We ran r2SCAN on diamond cubic elemental tin and found that its density of states within about 0.4 eV of the Fermi level is 0.049 states/eV per atom.